Calculated properties

* antiparallel CaCl₂ bilayer (CdI₂ structure type) for the AbC AcB-to-AbC BaC sliding transition, sites lettered from the bottom, anions in capitals: optB86b-vdW (remark: not checked against measurements) shear DW energy (FK model) 0.447 eV/nm, tensile DW energy (FK model) 0.700 eV/nm, width of a tensile domain wall in the Frenkel–Kontorova model 4.39 nm